| formula | space group | theory | ρ_calc [g/cm^3] | average nearest-neighbor distance [Å] | unit-cell edge length a [Å] | b lattice parameter [Å] | unit cell dimension c [Å] | average distance from the Be site to its 6 nearest neighbors [Å] |
|---|---|---|---|---|---|---|---|---|
| Pb2GeBeTe4 | Cmmm | DFT-r2SCAN | 6.751 | 2.816 | 9.029 | 12.34 | 4.445 | 3.028 |